Calculated properties

clean Pt(111), surface Pt atom (bonded to 9 Pt, and to Ru of the adsorbate; 0.1 Å above the adsorbate-free surface's top heavy atom; one of 2 alike) beside the adsorbed product of the step RuCp2 → Ru(C5H5)* + C5H5*, coverage 0.94 per nm²; PBEsol ΔSCF on r²SCAN+rVV10 geometries (remark: its lab check passed, but had no case like this; the program warned about the relaxation's electronic state; the product may have lower forms); core-level Pt 4f7/2 binding energy (from the Fermi level, calibrated to one measured line) 70.72 eV; core-level Pt 4f7/2 binding-energy shift (relative to the substrate's own line) -0.35 eV